Simulation summary

V2GeC MAX phase was studied in r2SCAN meta-GGA, where its interband ε2 (3 eV) equals 15 and its interband ε2 (5 eV) equals 18.
Within r2SCAN meta-GGA, tetragonal Hf3Al2 [P4_2/mnm, #136] is found to have an interband ε2 (0.5 eV) of 82, an interband ε2 (0.75 eV) of 41, an interband ε2 (1 eV) of 36, an interband ε2 (1.25 eV) of 23, an interband ε2 (1.5 eV) of 20 and an interband ε2 (2 eV) of 14.
cubic LaCu5 [F-43m, #216] was studied in r2SCAN meta-GGA, where its interband ε2 (3 eV) equals 14 and its interband ε2 (5 eV) equals 8.9.
Within r2SCAN meta-GGA, tetragonal ScHf2Ni2 [P4/mbm, #127] is found to have an interband ε2 (3 eV) of 11 and an interband ε2 (5 eV) of 8.4.
Within r2SCAN meta-GGA, tetragonal LaCuAs2 [I4/mmm, #139] is found to have an interband ε2 (0.5 eV) of 28, an interband ε2 (0.75 eV) of 20, an interband ε2 (1 eV) of 12, an interband ε2 (1.25 eV) of 10, an interband ε2 (1.5 eV) of 10 and an interband ε2 (2 eV) of 11.
Sc4ON3 [Pm-3m] was studied in r2SCAN meta-GGA, where its interband ε2 (3 eV) equals 3.1 and its interband ε2 (5 eV) equals 4.9.
Within r2SCAN meta-GGA, monoclinic Cu3Au4Al2 [C2/m, #12] is found to have an interband ε2 (3 eV) of 8.3 and an interband ε2 (5 eV) of 5.7.
cubic RuPdAs [F-43m, #216] was studied in r2SCAN meta-GGA, where its interband ε2 (0.5 eV) equals 17, its interband ε2 (0.75 eV) equals 19, its interband ε2 (1 eV) equals 27, its interband ε2 (1.25 eV) equals 24, its interband ε2 (1.5 eV) equals 22 and its interband ε2 (2 eV) equals 14.
Within r2SCAN meta-GGA, Y4Pd3Pt [Pmm2] is found to have an interband ε2 (3 eV) of 9.6 and an interband ε2 (5 eV) of 7.1.
Within r2SCAN meta-GGA, monoclinic Y2Pt2Ge [C2/c, #15] is found to have an interband ε2 (0.5 eV) of 60, an interband ε2 (0.75 eV) of 50, an interband ε2 (1 eV) of 37, an interband ε2 (1.25 eV) of 27, an interband ε2 (1.5 eV) of 19 and an interband ε2 (2 eV) of 16.
Within r2SCAN meta-GGA, La2Pd6Al [R-3m] is found to have an interband ε2 (3 eV) of 15 and an interband ε2 (5 eV) of 9.6.
cubic IrPtCuGa [F-43m, #216] was studied in r2SCAN meta-GGA, where its interband ε2 (3 eV) equals 12 and its interband ε2 (5 eV) equals 6.6.
TiNbB3 [Cmcm] was studied in r2SCAN meta-GGA, where its interband ε2 (3 eV) equals 17 and its interband ε2 (5 eV) equals 11.
orthorhombic TiPt6Cu5 [Cmmm, #65] was studied in r2SCAN meta-GGA, where its interband ε2 (3 eV) equals 17 and its interband ε2 (5 eV) equals 6.1.
tetragonal Mn3Ni4Al [I4/mmm, #139] was studied in r2SCAN meta-GGA, where its interband ε2 (0.5 eV) equals 32, its interband ε2 (0.75 eV) equals 18, its interband ε2 (1 eV) equals 11, its interband ε2 (1.25 eV) equals 9.5, its interband ε2 (1.5 eV) equals 12 and its interband ε2 (2 eV) equals 13.
rhombohedral Li5Au5Ge2 [R-3m, #166] was studied in r2SCAN meta-GGA, where its interband ε2 (3 eV) equals 9.8 and its interband ε2 (5 eV) equals 4.6.
orthorhombic NbV2B4 [Immm, #71] was studied in r2SCAN meta-GGA, where its interband ε2 (0.5 eV) equals 52, its interband ε2 (0.75 eV) equals 45, its interband ε2 (1 eV) equals 34, its interband ε2 (1.25 eV) equals 31, its interband ε2 (1.5 eV) equals 26 and its interband ε2 (2 eV) equals 20.
TiV2Sn [P42/mmc] was studied in r2SCAN meta-GGA, where its interband ε2 (0.5 eV) equals 52, its interband ε2 (0.75 eV) equals 37, its interband ε2 (1 eV) equals 35, its interband ε2 (1.25 eV) equals 32, its interband ε2 (1.5 eV) equals 28 and its interband ε2 (2 eV) equals 23.
orthorhombic La4GaSnO [Cmcm, #63] was studied in r2SCAN meta-GGA, where its interband ε2 (3 eV) equals 9.2 and its interband ε2 (5 eV) equals 6.4.
Within r2SCAN meta-GGA, orthorhombic YNbB4 [Immm, #71] is found to have an interband ε2 (0.5 eV) of 38, an interband ε2 (0.75 eV) of 45, an interband ε2 (1 eV) of 37, an interband ε2 (1.25 eV) of 27, an interband ε2 (1.5 eV) of 24 and an interband ε2 (2 eV) of 18.
Within r2SCAN meta-GGA, Sc4P3S [Pm-3m] is found to have an interband ε2 (0.5 eV) of 7.8, an interband ε2 (0.75 eV) of 2.5, an interband ε2 (1 eV) of 4.1, an interband ε2 (1.25 eV) of 7.6, an interband ε2 (1.5 eV) of 7.7 and an interband ε2 (2 eV) of 8.0.
orthorhombic CaPdGa4 [Cmcm, #63] was studied in r2SCAN meta-GGA, where its interband ε2 (3 eV) equals 12 and its interband ε2 (5 eV) equals 5.4.
Pt2BiTe [P-6m2] was studied in r2SCAN meta-GGA, where its interband ε2 (0.5 eV) equals 77, its interband ε2 (0.75 eV) equals 128, its interband ε2 (1 eV) equals 54, its interband ε2 (1.25 eV) equals 36, its interband ε2 (1.5 eV) equals 25 and its interband ε2 (2 eV) equals 17.
Within r2SCAN meta-GGA, tetragonal Ca5AuZn2 [I4/mcm, #140] is found to have an interband ε2 (3 eV) of 2.0 and an interband ε2 (5 eV) of 3.9.
Within r2SCAN meta-GGA, orthorhombic MnPd4Pt [Cmmm, #65] is found to have an interband ε2 (0.5 eV) of 77, an interband ε2 (0.75 eV) of 57, an interband ε2 (1 eV) of 47, an interband ε2 (1.25 eV) of 37, an interband ε2 (1.5 eV) of 33 and an interband ε2 (2 eV) of 20.
Within r2SCAN meta-GGA, tetragonal Pt9GaAl2 [P4/mmm, #123] is found to have an interband ε2 (3 eV) of 16 and an interband ε2 (5 eV) of 6.5.
Within r2SCAN meta-GGA, tetragonal ZrNi2In5 [I4/mmm, #139] is found to have an interband ε2 (3 eV) of 21 and an interband ε2 (5 eV) of 11.
Within r2SCAN meta-GGA, orthorhombic VIr [Cmmm, #65] is found to have an interband ε2 (0.5 eV) of 74, an interband ε2 (0.75 eV) of 52, an interband ε2 (1 eV) of 57, an interband ε2 (1.25 eV) of 41, an interband ε2 (1.5 eV) of 41 and an interband ε2 (2 eV) of 39.
Within r2SCAN meta-GGA, Ca3Ni4P4 [Immm] is found to have an interband ε2 (0.5 eV) of 42, an interband ε2 (0.75 eV) of 22, an interband ε2 (1 eV) of 15, an interband ε2 (1.25 eV) of 16, an interband ε2 (1.5 eV) of 15 and an interband ε2 (2 eV) of 11.
cubic MgCoNiGa [F-43m, #216] was studied in r2SCAN meta-GGA, where its interband ε2 (3 eV) equals 8.5 and its interband ε2 (5 eV) equals 8.5.
orthorhombic Li2La2Si3 [Cmcm, #63] was studied in r2SCAN meta-GGA, where its interband ε2 (3 eV) equals 16 and its interband ε2 (5 eV) equals 8.2.
tetragonal Y4CoIn3 [P4/mmm, #123] was studied in r2SCAN meta-GGA, where its interband ε2 (3 eV) equals 14 and its interband ε2 (5 eV) equals 6.8.